First-principles data

Calculations on VCoSi in F-43m with PBEsol yield a directional harmonic mean hole mass ⟨1/m_h*⟩⁻¹ of 0.670 mₑ.
With PBEsol, we obtain for AgCu₇O₄ in P2/m (-0.75% (010) biaxial strain) a cell volume per atom of 13 Å^3/atom.
With PBE, we obtain for Se₂MoO₉ in Cmmm (remark: doubtful) a mean density of states in a window of roughly ±0.4 eV centred on E_F of 0.498 states/eV per atom.
Calculations on HgMgSeTe in R3m (sheared by +4.5% between the [11-20] and [0001] axes) with PBEsol yield a strain energy per atom of 2.148 meV per atom and a shear component of the stress tensor of 0.504 GPa.